First-principles data

- WSTe (R3m): rVV10 lowest optical phonon at the zone centre (negative if imaginary) 19.93 cm⁻¹
- Cu2ZnSnS2Se2 (C2): HISS calculated smallest direct gap 1.547 eV, hole mass (harmonic mean over directions) 0.370 m_e